First-principles data

reaction Ti(N(CH3)2)2Cl2* + Si* → Ti(N(CH3)2)2Cl* + SiCl* on Si-terminated C54-TiSi2(111) precovered with 8.8 Si per nm², A = 1.82 nm² by rev-vdW-DF2 (remark: the search may have missed a lower arrangement of the layer; the barrier may be too low, as DFT didn't follow the whole path) => titanium-chlorine distance in the activated complex (bond being broken) 2.92 Å, Cl···Si distance in the TS geometry (bond making) 2.26 Å, transition-state imaginary-mode wavenumber with immobile slab atoms, sign dropped 29 cm⁻¹, net QTAIM charge on the adsorbate in the transition state -0.43 e, ZPE difference between transition state and initial state 0.05 eV